Simulation summary

DFT-r2SCAN gives PtNi2Pb [I-4m2] a density of states within about 0.2 eV of the Fermi level of 0.772 states/eV per atom and a mean Fermi velocity of 3.721 10⁵ m/s.

HSEsol+SOC gives BaAuInGe2 [I4mm] a density of states within about 0.2 eV of the Fermi level of 0.276 states/eV per atom.

DFT-r2SCAN predicts that LaAgAl6 [P4/mmm] (with the lattice vectors of SrAgAl6) has a density of states within about 0.2 eV of the Fermi level of 0.299 states/eV per atom.

HSEsol gives CuSnAs [P63mc] a density of states within about 0.2 eV of the Fermi level of 0.280 states/eV per atom.